diamond cubic Si (Fd3̄m, No. 227), migration of the argon interstitial, path: the lowest for long-range travel, charge 0 / DFT-PBEsol / migration barrier: 1.12 eV
one added water molecule (whole or as two hydroxyls) in amorphous InGaZnO4, at a site beside a void where it rests at charge 0 as two hydroxyls, with O bonded to Ga at 1.96 Å, Zn at 2.12 Å, In at 2.40 Å, and O bonded to Ga at 1.98 Å, Zn at 1.99 Å / HISS (remark: a learned potential made the glass; not checked against measurements, and a related check on crystals missed; one site in one model) / E(2 OH) − E(intact molecule): -0.53 eV
gas-phase reaction GaH2(OiPr) → GaH2 + OiPr / r²SCAN-D4//PBE0-D3(BJ) (remark: not checked against measurements) / BDE at 298 K: 379.6 kJ/mol
monoclinic O₂Zr (P2₁/c, No. 14), zirconium interstitial, charge +3, spin 1/2, about C1 symmetry, nucleus: Zr with 7 O at 2.01 to 2.26 Å, 2.96 Å from the atom with the most spin / r²SCAN on HSE06 geometries (remark: not checked against measurements) / ⁹¹Zr quadrupole coupling constant C_Q: -31.9 MHz
one Ru atom on a free-standing graphene membrane with a H-terminated nanopore made by removing one six-membered ring, with 6 rim atoms bearing one H each / HSE06+rVV10 on r²SCAN+rVV10 geometries (remark: the same calculation in r2SCAN+rVV10 missed its lab check; a lower path may be missing; an electronic state is unsure) / energy of the transition state for crossing the sheet, with the free atom as zero: -0.46 eV / energy change from an adatom on the pristine sheet to the transition state for crossing the sheet: 0.90 eV
Ni₂Si(011) slab (Pnma, No. 62), outer planes as cut: Ni2/Ni2/Si2/Si2 at depths of 0.0/0.9/1.0/1.9 Å, axes: 5.0 × 3.7 × 7.0 Å / rev-vdW-DF2 (remark: not checked against measurements) / specific surface energy: 2.41 J m⁻²
freestanding (111)-oriented Hf₀.₅Zr₀.₅O₂ thin film 5 cation layers thick, cut from the ferroelectric orthorhombic Pca2_1 phase, polarization along the c axis, alternating Hf/Zr layers, coverage of 5 H₂O per 45 Å² on each surface / r²SCAN+rVV10 (remark: not checked against measurements; includes the effect of the field from its faces' net charge) / excess stress per surface in the direction of the 7.14 Å cell edge (positive values tensile): -1.21 N/m / excess in-plane normal force per unit width per face perpendicular to the 7.14 Å cell edge (positive in tension): -0.15 N/m / abs. excess shear stress (per face, along the 7.14 Å cell axis): 0.34 N/m
AlNi (Pm3̄m, No. 221), silver diffusion via vacancies, substitutional on the Al site, paired with V_Al / RPBE on r²SCAN geometries (remark: not checked against measurements; activation energies built on it missed their lab check) / migration barrier in all three dimensions: 1.96 eV / highest transition-state energy among the impurity hops, referenced to the ground-state impurity–vacancy complex: 1.96 eV
gas-phase reaction HfEt4 + NH3 → HfEt3(NH2) + C2H6 / transition-state theory on r²SCAN-D4//PBE0-D3(BJ) (remark: not checked against measurements; the barrier from the reactants' complex may be much higher) / lg(k′/s⁻¹) at 200 °C and 100 Pa coreactant partial pressure, pseudo-first-order: -0.3 / lg(k′/s⁻¹) at 300 °C and 100 Pa coreactant partial pressure, pseudo-first-order: 0.1 / lg(k′/s⁻¹) at 400 °C and 100 Pa coreactant partial pressure, pseudo-first-order: 0.4
amorphous Al₂O₃ surface with an OH density of 7.2 nm⁻², reaction O-H* + Ru(tmm)(CO)3 → O-Ru(CO)3(tmm·H)* (Ru(tmm)(CO)3 = tricarbonyl(trimethylenemethane)ruthenium) at a full inhibitor layer of bis(dimethylamino)dimethylsilane (bound by SiMe2(NMe2)2 + H* → SiC4H12N* + C2H7N; 1.8 per nm²), in-plane cell area 1.11 nm², pressure of the gas 10 Pa / transition-state theory on ωB97M-V//r²SCAN+rVV10 (remark: not checked against measurements; an unconfirmed saddle; one patch of a glass that a learned potential made; the slab has a lower form; with estimated vibrations) / log10 of the surface reaction rate constant relative to the adsorbed state, k in s⁻¹, T = 250 °C: -3.0
bare W(110), HfI4 adsorbed on a full inhibitor layer of trimethoxy(propyl)silane (bound by Si(nPr)(OMe)3 → SiC5H13O2* + CH2O* + ½ H2; 2.0 per nm²), less one molecule per cell,, 1.48 nm² cell / r²SCAN+rVV10 (remark: the reference layer relaxed to a lower form) / shortest adsorbate–surface I–W distance (I of the adsorbate, W of the surface): 2.85 angstrom / shortest adsorbate–surface Hf–W distance (Hf of the adsorbate, W of the surface): 2.79 angstrom / precursor Hf height above the top non-hydrogen atom of the undisturbed layer: -2.9 angstrom / adsorbate net charge from Bader analysis: -0.50 e
a-InZnO (In:Zn = 2:1), O atom (bonded to 3 In at 2.05 to 2.26 Å), undefected host, quenched structure no. 2 / r²SCAN with semicore states (remark: such values missed their lab check; a learned potential made the glass) / C_Q (e²qQ/h) of ¹⁷O: 4.74 MHz
clean Ru(0001), tricarbonyl(trimethylenemethane)ruthenium adsorbed, simulation cell cross-section 1.01 nm² / optB88-vdW//r²SCAN+rVV10 (remark: not checked against measurements; the adsorbed molecule has a nearly broken bond) / molecular ΔE_ads (negative for binding): -3.20 eV
reaction cyclo[CCCHCHCH]* → CCHCHCHC* on Sc/Si-terminated ScSi(010) (axes c < a < b) / rev-vdW-DF2 / transition-state C–C bond length for the bond being broken: 2.23 angstrom / magnitude of the imaginary frequency at the transition state in the rigid-slab approximation: 395 1/cm / q_ads(TS), net Bader charge: -2.51 e / change in forward activation energy on including zero-point energy: -0.07 eV
the gas-phase ion-pair formation e⁻ + Si(vinyl)F2 → Si(vinyl)F⁺ + F⁻ + e⁻ / PBE0-D3(BJ)//ωB97X-D3(BJ) (remark: not checked against measurements) / thermochemical threshold at 0 K: 10.40 eV
Pt(111) (clean) vs. a-HfO₂ (6.7 OH nm⁻²), initial uptake of tetrakis(tert-butoxo)hafnium with no inhibitor, precursor partial pressure 10 Pa / transition-state theory on rev-vdW-DF2//r²SCAN+rVV10 (no better than guessing on published processes) (remark: this method missed its lab check on sticking probabilities; first steps on ideal surfaces, not a film's selectivity; one patch of a glass that a learned potential made; this approach missed its lab check on selectivity; uptake on Pt(111) may be too high) / log10 of the Pt(111)/HfO₂ uptake rate ratio at 150 °C: 0.0 / log10 of the Pt(111)/HfO₂ uptake rate ratio at 250 °C: 0.0 / log10 of the Pt(111)/HfO₂ uptake rate ratio at 350 °C: 0.3
amorphous SiO2 with 4.1 OH per nm², reaction BuCCH → C6H10(HO)* (in which the surface's Si-O bond parts, with what it took from the surface in brackets; BuCCH = 1-hexyne), 1.45 nm² cell / HSE06-D3(BJ)//r²SCAN+rVV10 (remark: r2SCAN+rVV10 missed its lab check on barriers; one patch of a glass that a learned potential made; the slab has a lower form) / activation energy from the adsorbed state: 2.54 eV / ΔE‡ relative to the separated reactants: 1.52 eV
AlCu (C2/m, No. 12), nickel replacing aluminum, Al site, Wyckoff position 4i, nearest neighbor Cu at 2.43 Å, β = 125° / LAK + defect scattering theory (remark: not checked against measurements) / orientationally averaged specific residual resistivity (dilute limit): 7.20 μΩ cm per at.%
RhO(acac)* → RhO* + acac* on Rh(211), acac: acetylacetonate / harmonic transition-state theory on rev-vdW-DF2 (remark: this method missed its lab check on barriers) / log10 k_f(200 °C) in s⁻¹: 8.7 / log10 k_f(300 °C) in s⁻¹: 9.3 / log10 k_f(400 °C) in s⁻¹: 9.7 / log10 k_b (s⁻¹ per site, unit coverages) at 300 °C: 8.1
gas-phase reaction Al(EtCp)Cl2 → Al(CH3)Cl2 + cyclo[C(CH2)CHCHCHCH] / r²SCAN+rVV10//PBE0-D3(BJ) (remark: not checked against measurements) / reaction enthalpy Δ_rH at T = 298 K: 162.0 kJ/mol
amorphous Si₃N₄ with surface densities of 4.3 NH₂ and 4.3 NH per nm², butylsilane adsorbed, simulation cell cross-section 1.16 nm² / transition-state theory on rev-vdW-DF2//r²SCAN+rVV10 (remark: not checked against measurements; one patch of a glass that a learned potential made; the slab has a lower form) / Arrhenius E_a for molecular desorption at 250 °C: 0.49 eV / common logarithm of k_des in s⁻¹ for the molecularly adsorbed species leaving intact at 150 °C: 11.5 / common logarithm of k_des in s⁻¹ for the molecularly adsorbed species leaving intact at 250 °C: 12.6
gas-phase dissociation MnCp2⁺ → MnCp + Cp⁺ / ωB97M-V//ωB97X-D3(BJ) (remark: not checked against measurements; far from the other functionals) / ΔE_diss(0 K): 5.09 eV
isolated F⁰–Tl⁰ atom pair, collision treated classically, repulsive wall only, lowest state found, as a function of relative translational energy / scalar-relativistic PBE0 (remark: not checked against measurements) / elastic momentum-transfer cross section Q_m at 100 eV: 3.46 Å² / elastic momentum-transfer cross section Q_m at 300 eV: 2.10 Å² / elastic momentum-transfer cross section Q_m at 1000 eV: 1.08 Å² / elastic momentum-transfer cross section Q_m at 3000 eV: 0.527 Å²
TiO₂ (α-PbO₂ prototype, 8 f.u.) with 1 In-for-Ti and 1 V-for-Ti substitutions, energetically preferred among sampled configurations, mechanically free, P1 structure / r²SCAN+rVV10 (remark: not checked against measurements; the α-PbO2-type cell's phonons weren't tested) / average distance from Ti to its bonded neighbors: 1.934 angstrom / effective co-ordination number of titanium: 5.3 / average distance from V to its bonded neighbors: 1.789 angstrom / effective co-ordination number of vanadium: 4.3 / average distance from In to its bonded neighbors: 2.126 angstrom / effective co-ordination number of indium: 5.9